When P_Ge in the amorphous layer of the a-Ti0.50(Si,Ge)0.50/Si0.5Ge0.5 contact (sample 11, site 3, neighbors: 1 Ti + 3 Ge) is calculated with a tunnelling model on r²SCAN (VASP, relaxed), the log10 of the contact resistivity in Ω cm² is -8.80.
When the Si0.5Ge0.5/amorphous Ti0.50(Si,Ge)0.50 interface (sample 4) with In in place of Si at site 1 of layer 3 (neighboring atoms: 3 Ge and 1 Si) is calculated with a tunnelling model on HSE06+SOC, the log10 of the contact resistivity in Ω cm² is -9.08.
When In for Si in plane 4 (site 8, with 4 Si as neighbours) at a contact of amorphous Ti0.50Si0.50 on Si, wide sample 9 is calculated with a tunnelling model on r²SCAN (VASP, relaxed), the log10 of the contact resistivity in Ω cm² is -9.22.
We ran a tunnelling model on r²SCAN (VASP, unrelaxed, k points: 4, spin orbit: False) on the P dopant occupying Si site 1 in plane 1 of an amorphous Pt0.50Si0.50 contact to Si (2 Pt and 2 Si nearest neighbors, sample 3) and found that its log10 of the contact resistivity in Ω cm² is -8.90.
When Al substituting for Ge in the amorphous Ti0.50(Si,Ge)0.50 contact film on Si0.5Ge0.5 (site 17 with 5 Ti, 1 Ge and 3 Si neighbors, wide sample 3) is calculated with a tunnelling model on HSE06+SOC, the log10 of the contact resistivity in Ω cm² is -8.81.
We ran a tunnelling model on HSE06+SOC on the boron dopant replacing silicon at site 1 of atomic plane 5 (coordinated by 4 Si) at the interface between silicon and amorphous Ti0.50Si0.50, sample 1 and found that its log10 of the contact resistivity in Ω cm² is -9.20.
We ran a tunnelling model on r²SCAN (VASP, relaxed, force limit: 0.01) on the As dopant occupying Si site 1 in plane 1 of an amorphous Co0.50Si0.50 contact to Si (1 Co and 3 Si nearest neighbors, sample 2) and found that its log10 of the contact resistivity in Ω cm² is -9.08.
We ran a tunnelling model on r²SCAN (VASP, relaxed, force limit: 0.01) on Sb for Si in plane 1 (site 5, with 1 Ti and 4 Si as neighbours) at a contact of amorphous Ti0.50Si0.50 on Si, wide sample 6 and found that its log10 of the contact resistivity in Ω cm² is -9.22.